Calculated properties

Compound, Symmetry, Case, Method, Remark, Result
PbZrBr6, -, "two-dimensional structure, -1.5% in-plane biaxial strain", LDA, -, elastic strain energy 1.398 meV per atom; mean normal membrane stress (tension positive) -0.273 N/m
Sb2AsPO10, C2, -1.5% uniaxial strain along [001], PET-OMAD-S (machine-learned potential), -, "elastic strain energy 1.987 meV per atom; σ (uniaxial, tension positive) -3.262 GPa"
PbSnO3 (lead metastannate), "Amm2, orthorhombic", +0.75% (010) biaxial strain, PET-MAD-S 1.6 (machine-learned potential), -, elastic strain energy 1.279 meV per atom; mean in-plane stress σ_∥ (positive = tensile) 1.900 GPa
ZrFe6Ge6, "P6/mmm, hexagonal", "+2.4% biaxial strain in (11-20), no Poisson relaxation", MACE-MPA-0 (machine-learned potential), -, elastic strain energy 15.68 meV per atom; mean in-plane stress σ_∥ (positive = tensile) 7.112 GPa
YAlO3 (yttrium orthoaluminate), "R-3c, rhombohedral", -2% (0001) biaxial strain, GGA-PBE, -, elastic strain energy 12.72 meV per atom; mean in-plane stress σ_∥ (positive = tensile) -10.16 GPa
MgZnSnO4, "Imma, orthorhombic", +1.6% (001) biaxial strain, rigid-ion Morse (force field), -, elastic strain energy 1.191 meV per atom; mean in-plane stress σ_∥ (positive = tensile) 0.823 GPa
In3TeSeS, Cm, +1% biaxial strain in the (100) plane, PET-MAD-S 1.6+D3(BJ) (machine-learned potential), -, elastic strain energy 0.848 meV per atom; mean in-plane stress σ_∥ (positive = tensile) 0.423 GPa
tetragonal pentatantalum trisilicide, -, -1% (001) biaxial strain, SevenNet-l3i5 (machine-learned potential), -, elastic strain energy 2.909 meV per atom; mean in-plane stress σ_∥ (positive = tensile) -2.937 GPa
Na2MnZnSb2, "P-4m2, tetragonal", "+3% biaxial strain in (001), no Poisson relaxation", SevenNet-0 (machine-learned potential), -, elastic strain energy 7.518 meV per atom; mean in-plane stress σ_∥ (positive = tensile) 1.475 GPa
Zn2STe, P3m1, +3.38% shear strain between [1-100] and [11-20], Stillinger-Weber (force field), -, elastic strain energy 3.685 meV per atom; stress in shear 1.442 GPa
ordered InP0.6As0.4, "Cm, monoclinic", "under uniaxial strain of -1.5% in the [001] direction, other dimensions fixed", r²SCAN, -, "elastic strain energy 2.312 meV per atom; σ (uniaxial, tension positive) -1.855 GPa"
Pb2SnS2Te, "Immm, orthorhombic", -3% (001) biaxial strain, LDA, -, elastic strain energy 17.00 meV per atom; mean in-plane stress σ_∥ (positive = tensile) -3.534 GPa
ordered Sn0.4Ge0.6Te, "Cm, monoclinic", +1.6% (001) biaxial strain, PET-MAD-S 1.6 (machine-learned potential), -, elastic strain energy 1.944 meV per atom; mean in-plane stress σ_∥ (positive = tensile) -0.090 GPa
LuNbSe4, -, "two-dimensional structure, in-plane uniaxial ε = +1.5%, ⊥ shortest lattice translation, other dimensions kept constant", PET-OMat-S (machine-learned potential), -, elastic strain energy 1.506 meV per atom; uniaxial stress as force per unit width (positive for tension) 0.770 N/m
WSSe, -, "two-dimensional structure, -1.2% in-plane biaxial strain", GGA-PBEsol, -, elastic strain energy 4.793 meV per atom; mean normal membrane stress (tension positive) -2.124 N/m
wurtzite GaN, P63mc, -0.75% biaxial strain in the (0001) plane, PET-OMat-S+D3(BJ) (machine-learned potential), -, elastic strain energy 1.700 meV per atom; mean in-plane stress σ_∥ (positive = tensile) -3.157 GPa
ordered Ge0.375Si0.625, "P3m1, trigonal", sheared by +5.4% between the [1-100] and [11-20] axes, Tersoff (force field), -, elastic strain energy 10.37 meV per atom; stress in shear 2.910 GPa
SiGe, R3m, +1% biaxial strain in the (0001) plane, PET-MAD-S 1.6 (machine-learned potential), -, elastic strain energy 2.261 meV per atom; mean in-plane stress σ_∥ (positive = tensile) 1.689 GPa
GeSSe, -, "two-dimensional structure, +4% in-plane biaxial strain", HSE, doubtful: it includes the strain energy of another functional's geometry, elastic strain energy 52.18 meV per atom
LiPdGa2, "Fm-3m, cubic", +0.8% (001) biaxial strain, PET-MAD-S 1.6 (machine-learned potential), -, elastic strain energy -0.087 meV per atom; mean in-plane stress σ_∥ (positive = tensile) -0.004 GPa
ScZnAlO4, "R3m, rhombohedral", -1% (0001) biaxial strain, PW91, -, elastic strain energy 2.129 meV per atom; mean in-plane stress σ_∥ (positive = tensile) -3.194 GPa
ordered W0.5Mo0.5Ru3, "P-6m2, hexagonal", "+3% biaxial strain in (0001), no Poisson relaxation", PET-OMat-S (machine-learned potential), -, elastic strain energy 47.49 meV per atom; mean in-plane stress σ_∥ (positive = tensile) 16.44 GPa
CuAlC2O6, "R-3, rhombohedral", +0.75% (0001) biaxial strain, WC, -, elastic strain energy 0.938 meV per atom; mean in-plane stress σ_∥ (positive = tensile) 2.181 GPa
CoNi3Si2, Pmc21, +4.5% shear strain between [100] and [010], SevenNet-0 (machine-learned potential), -, elastic strain energy 3.536 meV per atom; stress in shear 2.357 GPa
Bi2Te3, R-3m, -1.5% biaxial strain in the (0001) plane, LDA, -, elastic strain energy 3.305 meV per atom; mean in-plane stress σ_∥ (positive = tensile) -1.093 GPa
Cr2S3, R-3, +1.6% uniaxial strain along [0001], CHGNet 0.3.0 (machine-learned potential), -, "elastic strain energy 0.654 meV per atom; σ (uniaxial, tension positive) 0.802 GPa"
GaAlO3, "Cm, monoclinic", +3% axial strain in the [100] direction, SevenNet-l3i5 (machine-learned potential), -, "elastic strain energy 4.487 meV per atom; σ (uniaxial, tension positive) 4.674 GPa"
IrHf2NbO8, "Cmm2, orthorhombic", +1.2% axial strain in the [100] direction, PET-OMat-S (machine-learned potential), -, "elastic strain energy 2.030 meV per atom; σ (uniaxial, tension positive) 4.410 GPa"
ordered Ba0.75Sr0.25Si2, "R32, rhombohedral", -1.6% (11-20) biaxial strain, GGA-PBEsol, -, elastic strain energy 5.265 meV per atom; mean in-plane stress σ_∥ (positive = tensile) -2.194 GPa
2H-silicon carbide, "P6_3mc, hexagonal", -1% (11-20) biaxial strain, MACE-MPA-0 (machine-learned potential), -, elastic strain energy 3.566 meV per atom; mean in-plane stress σ_∥ (positive = tensile) -5.469 GPa
Sr2AlTaO6 (strontium aluminum tantalate), "C2/m, monoclinic", "under uniaxial strain of +3% in the [010] direction, other dimensions fixed", PET-OMat-S (machine-learned potential), -, "elastic strain energy 9.954 meV per atom; σ (uniaxial, tension positive) 8.540 GPa"
HfMoFe2Sb2, "R3m, rhombohedral", +1.5% (0001) biaxial strain, GGA-PBEsol, -, elastic strain energy 6.298 meV per atom; mean in-plane stress σ_∥ (positive = tensile) 3.978 GPa